DFT results

- amorphous SiO₂ with 4.1×10¹⁴ OH/cm², reaction O-H* + Ru(PhEt)(Et-chd) → O-Ru(PhEt)(Et-chd·H)* (Ru(PhEt)(Et-chd) = (1-ethyl-1,4-cyclohexadiene)(ethylbenzene)ruthenium) at a full inhibitor layer of acetic acid (bound by AcOH + OH* → C2H3O2* + H2O; 3.4 per nm²), in-plane cell area 1.45 nm²: optB88-vdW//r2SCAN+rVV10 (remark: not checked against measurements; a spectator ligand has slipped on or left its metal; one patch of a glass that a learned potential made; the slab has a lower form) ΔE, separated reactants → adsorbed products 0.85 eV
- amorphous In-Ga-Zn oxide (In:Ga:Zn = 1:2:1), Zn atom (neighbours O at 1.89, 1.95 and 1.97 Å; nearest metal Ga at 2.85 Å; 1.75 Å from the defect) at an O vacancy (charge +1; the missing O was bonded to 2 Ga and 1 Zn; nearest metals Zn at 1.8 Å, Ga at 1.8 Å, Ga at 2.9 Å, Ga at 3.2 Å and Ga at 3.2 Å): LAK on r2SCAN geometries (remark: not checked against measurements; a learned potential made the glass; the isotropic part lacks core polarization; this form is never the stable one in HSE06) zinc-67 isotropic hyperfine constant 74.0 MHz, ⁶⁷Zn hyperfine principal value (smallest in magnitude) 64.0 MHz, ⁶⁷Zn hyperfine coupling Ayy (intermediate-magnitude principal value) 67.0 MHz, ⁶⁷Zn hyperfine coupling Azz (largest-magnitude principal value) 92.0 MHz
- isolated neutral Zn–Ba diatomic system, lowest-lying state found, measured from the free-atom dissociation limit: scalar-relativistic LDA (remark: not checked against measurements) interaction potential at an internuclear distance of 0.3 Å 9880.8 eV, interaction potential at an internuclear distance of 0.35 Å 6662.4 eV, interaction potential at an internuclear distance of 0.4 Å 4658.3 eV, interaction potential at an internuclear distance of 0.45 Å 3267.5 eV, interaction potential at an internuclear distance of 0.5 Å 2345.4 eV, interaction potential at an internuclear distance of 0.6 Å 1304.6 eV
- amorphous InGaZnO4 with 6.9 OH per nm², C atom (bonded to O and 2 C, and to O of the surface) of intact adsorbed hexafluoroacetylacetone (enol), coverage 0.86 per nm²: HSE06 ΔSCF on r2SCAN+rVV10 geometries (remark: its lab check passed, but had no case like this; one small patch, and a learned potential made the glass; the surface is metastable, as it has a lower form; at best metastable, as a reacted form is lower; a bond of the surface opens) C 1s binding energy (referenced to the vacuum level of the adsorbate-free surface, calibrated to one measured line) 293.74 eV
- isolated neutral H–Pb diatomic system, lowest electronic state found, classical scattering, repulsive part of the potential, H projectile on a stationary Pb target, lab-frame energy: scalar-relativistic r2SCAN (remark: not checked against measurements) Sn at 100 eV 1.25 eV Å², Sn at 301 eV 1.84 eV Å², Sn at 1005 eV 2.38 eV Å², Sn at 3015 eV 2.60 eV Å²
- bare W(110) surface, reaction Ta(NMe2)5 → Ta(NMe2)4* + NMe2* (Ta(NMe2)5 = pentakis(dimethylamido)tantalum), surface cell area 1.13 nm², p = 10 Pa: transition-state theory on r2SCAN+rVV10 (remark: this method missed its lab check on sticking probabilities; the adsorbed molecule has a nearly broken bond) log10(r_net / s⁻¹) per site at 150 °C, competing reactions neglected 4.1, log10(r_net / s⁻¹) per site at 250 °C, competing reactions neglected 4.1, log10(r_net / s⁻¹) per site at 350 °C, competing reactions neglected 4.0, log10(r_net / s⁻¹) per site at 450 °C, competing reactions neglected 4.0
- CH₃* → CH₂* + H* step on the Si-terminated RhSi(011) slab (MnP prototype, axes b < a < c): harmonic transition-state theory on r2SCAN+rVV10//rev-vdW-DF2 (remark: the same calculation in rev-vdW-DF2 missed its lab check on barriers) log10 of the forward rate constant in s⁻¹ at 200 °C -0.9, log10 of the forward rate constant in s⁻¹ at 300 °C 1.4, log10 of the forward rate constant in s⁻¹ at 400 °C 3.0, log₁₀(k_−1/s⁻¹), reverse step, per site with θ = 1 for each reacting adsorbate, T = 300 °C 8.7
- isolated neutral Ga–Br diatomic system, sign convention: + for a positive Br end, state: lowest found: scalar-relativistic r2SCAN electric dipole moment μ(r = 1.2 Å) 2.84 D, electric dipole moment μ(r = 1.3 Å) 2.85 D, electric dipole moment μ(r = 1.4 Å) 2.74 D, electric dipole moment μ(r = 1.5 Å) 2.52 D, electric dipole moment μ(r = 1.6 Å) 2.19 D, electric dipole moment μ(r = 1.8 Å) 1.26 D
- hydroxylated monoclinic HfO₂(1̄11) slab carrying 2.3 bridging and 2.3 terminal OH groups per square nanometer, band of the bend of OH bonded to two Hf (the 3rd highest in wavenumber of 5 such; one mode per cell) at the reacting site after the step (O)2HfCl2* + H2O → (O)2HfCl(OH)* + HCl (earlier: HfCl4 binds at O-H and loses Cl as HCl, then the grafted group loses Cl as HCl to another O-H), 1.3 nm² per periodic cell: r2SCAN+rVV10 (remark: such values missed their lab check in r2SCAN+rVV10; the product may have lower forms) harmonic normal-mode frequency 787 1/cm, harmonic frequency of the deuterated isotopologue (D replacing H) 561 1/cm
- a single Cu adatom on one layer of pseudomorphic Ru on Ir(111): transition-state theory on r2SCAN+rVV10 (remark: not checked against measurements; the program warned about an electronic state; the added element's arrangement is assumed; only a scale, as the barrier is under 3 kT) Γ_hop per path in the easiest direction at 400 °C 1.9e+11 s⁻¹
- gas-phase dissociative ionization e⁻ + MeN=CH2 → H2CN + CH3⁺ + 2 e⁻, parent molecule: N-methylmethanimine: B2GP-PLYP-D3(BJ)//ωB97X-D3(BJ) (remark: this method's mean absolute error is over its lab check's limit) thermodynamic energy threshold E_thr at 0 K 12.79 eV
- S on the Al site at the coincidence interface between Al₃Sc(111) and Ta-terminated TaN(0001) in the WC structure, one solute atom per 0.87 nm², with TaN strained -1.6% and -1.6% to fit a 1:4 surface-cell match at 0° rotation: r²SCAN (remark: not checked against measurements; an idealized interface, with no sites tried inside the TaN; the host has moments that may be an artifact; the conductor would break within itself first) substitutional-solute segregation energy to the Al₃Sc fracture surface from bulk Al₃Sc (negative for favorable segregation) -1.91 eV
- interstitial carbon just below the silicon-terminated (110) surface of Mo₃Si, most stable subsurface site at depths of 2.15 to 4.3 Å, 1.5 C per nm²: rev-vdW-DF2 (remark: this method missed its lab check on pure metals) reaction energy for CH₄(g) → C(absorbed) + 2 H₂(g) (negative if exothermic) 3.78 eV, energy referenced to carbon adsorbed on the surface 1.39 eV
- the reaction Ru(C6H6)(chd)(g) + SiH3CH3(g) → RuSi(s) + 13/6 C6H6(g) + 7/2 H2(g), chd: 1,3-cyclohexadiene: ωB97M-V with measured sublimation enthalpies and rev-vdW-DF2's formation energy of the solid (remark: this method missed its lab check) heat of reaction at 298 K (ΔH) -2.00 eV
- (CH₃)₃CNH₂ adsorbed on the Ni(111) surface: optB88-vdW//rev-vdW-DF2 (remark: the same calculation in rev-vdW-DF2 missed its lab check on binding energies) ΔG of adsorption at 200 °C and a pressure of 10 Pa, harmonic adsorbate model -0.01 eV, ΔG of adsorption at 300 °C and a pressure of 10 Pa, harmonic adsorbate model 0.26 eV, ΔG of adsorption at 400 °C and a pressure of 10 Pa, harmonic adsorbate model 0.52 eV
- CdI2-type hafnium disulfide, Nb replacing Hf: DD-RSH-CAM (remark: this method missed its lab check on levels) ZPL position for hole capture by a center of charge 0 1.09 eV, Franck–Condon shift for hole capture at charge 0 0.34 eV, mean phonon energy of the q → q + 1 hole-capture transition with q = 0 36 meV, Huang–Rhys factor (lower bound) for hole capture in the 0 charge state 9.4, classical nonradiative hole-trapping barrier (defect charge 0 before capture) 0.42 eV, free-to-bound emission peak (radiative hole capture, initial q = 0) 0.75 eV
- RhAl (Pm-3m), B trapped at a vacancy of Rh, B next to 8 Al and 6 Rh, including the vacancy's formation, B taken from α-rhombohedral B, removed Rh referred to the pure element: RPBE on rescaled r2SCAN geometries (remark: not checked against measurements) heat of solution without zero-point correction 4.19 eV
- β-Si3N4 (P63/m), interstitial Si, charge +3, spin 1/2, about Cs symmetry, nucleus: N with 3 Si at 1.74 Å, 3.36 Å from the atom with the most spin: HSE a_iso(¹⁴N) 2.89 MHz, b(¹⁴N) in A∥ = a + 2b 1.79 MHz, quadrupolar coupling constant CQ for nitrogen-14 -2.14 MHz, asymmetry of the EFG tensor 0.12, N↑ − N↓ in the atom's Voronoi cell 0.038 electrons, s-orbital spin population in the atom's PAW sphere 0.001 electrons
- gas-phase dissociative ionization e⁻ + Sn(O)Me2 → Sn(O)Me + CH3⁺ + 2 e⁻: CCSD(T)//ωB97X-D3(BJ) (remark: not checked against measurements) thermodynamic energy threshold E_thr at 0 K 12.24 eV
- SiH₄ on F-precovered Mo(110) (7.1 F/nm²), slab cell with a surface area of 1.12 nm²: rev-vdW-DF2 (remark: the layer rearranges into a higher form than its reference, and a lower one may exist; an adsorbed state may be short-lived; it may split as it lands) shortest Si-Mo distance (adsorbate Si, surface Mo) 2.51 Å, shortest H-Mo distance (adsorbate H, surface Mo) 1.82 Å, longest silicon-hydrogen bond length in the adsorbate 1.75 Å
- gaseous AlH(OH)2⁻, doublet, anion of: hydridodihydroxoaluminium: ωB97X-D3(BJ) (remark: the ion is at best metastable) Hirshfeld charge q(Al) -0.01 e, Hirshfeld atomic charge of the terminal H on the Al centre -0.23 e, Hirshfeld charge of the least positive hydroxo (OH) ligand -0.39 e, most positive Hirshfeld partial charge on a single hydroxide ligand -0.37 e, Hirshfeld ρs(Al) 0.79, spin population (Hirshfeld) of the terminal hydrogen attached to the central aluminum 0.06
- zinc-blende GeSi, Ta replacing Ge, ordered configuration, -1 charge state, 2 unpaired spins, carrier scattering excluded, defect density 1e20 cm⁻³: HSE06 (partly with r2SCAN force constants) + T-matrix and Boltzmann transport (remark: the same calculation in r2SCAN missed its lab check on dopants that give free carriers; leaves out scattering by the defect's spin or reorientation; from a small supercell, whose images affect the defect strongly; the real, disordered material conducts heat much less well) κL (300 K, defect mass perturbation only) 52.5 W/(m·K), phonon thermal conductivity at 300 K with defect-induced force-constant changes but no mass difference 54.7 W/(m·K)
- Al (Fm-3m), Mo-H pair (Mo on Al's site and interstitial H), 108-site supercell, 4.35 Å apart, sharing 1 host neighbour, H beside 4 Al: r²SCAN change in relaxation volume upon pair formation 0.0 Å3, largest shift in position of any host atom 0.15 Å, Mo Bader charge -2.02 e, closest Mo-Al contact 2.72 Å, distance of the molybdenum atom from its nominal lattice position 0.03 Å, H Bader charge -1.17 e
- GeSi₃ (P4̄m2, #115), Au at an interstitial site, chemically ordered alloy, growth conditions giving the lowest formation energy, Δμ(Au) = -0.02 eV with respect to elemental Au: r2SCAN with HSE06 band edges (remark: a lower state may be missing; not checked against measurements) formation energy in the +1 charge state with the Fermi level at the valence band maximum 2.22 eV, formation energy in the 0 charge state with the Fermi level at the valence band maximum 2.96 eV, formation energy in the -1 charge state with the Fermi level at the valence band maximum 3.86 eV, defect formation energy with EF halfway between the VBM and CBM 2.68 eV